Computed values

With RPBE, we obtain for O grain-boundary diffusion in the (10-11)[1-210] symmetric tilt GB of HCP Ru (remark: the same calculation in r2SCAN missed its lab check) an O interstitial migration barrier along [1-210] of 0.83 eV and an O interstitial migration barrier along [10-1-2] of 1.65 eV.

Calculations on an In atom (bonded to 5 O; 2.59 Å from the defect) at interstitial H (charge -1; as a hydroxyl; nearest metals In at 2.6 Å, Ga at 2.6 Å, Ga at 3.1 Å, In at 3.3 Å and Ga at 3.4 Å) in a-InGaZnO4 (low density, 5.53 g/cc) with LAK on r2SCAN geometries (remark: such values missed their lab check, which had only other elements; a learned potential made the glass; metals trap two of the electrons, and in HSE06 such forms are almost never as stable as charge +1) yield a C_Q(¹¹⁵In) of -272 MHz.

Calculations on an O atom (bonded to 2 In and 1 Ga; to 3 In and 1 Ga without the defect; 2.78 Å from the defect) at interstitial H (charge -1; as a hydroxyl; nearest metals Ga at 2.4 Å, In at 2.4 Å, In at 2.7 Å, Ga at 2.9 Å and In at 2.9 Å) in amorphous multicomponent oxide with In, Ga and Zn cations in a mole ratio of 5:1:3 with LAK on r2SCAN geometries (remark: such values missed their lab check; a learned potential made the glass; the structure isn't a minimum in HSE06; metals trap two of the electrons, and in HSE06 such forms are almost never as stable as charge +1; includes a lasting rearrangement of the glass) yield a ¹⁷O quadrupolar coupling constant C_Q of 4.85 MHz.

Calculations on a (001) superlattice of perovskite SrTiO3 and SrSnO3 (1 and 1 cation planes in turn, stress-free, space group P1, pseudocubic axes a ≤ b) with GGA-PBEsol (remark: not checked against measurements; its symmetry isn't settled) yield a lattice parameter along the a axis of 3.951 Å, a b-axis lattice constant of 3.963 Å, a c lattice parameter of 3.989 Å, a volume per f.u. of 62.47 Å³, a mean bridging-anion bond angle between neighbouring octahedra of 164.2 ° and a largest deviation of α, β or γ from 90° of 0.3 °.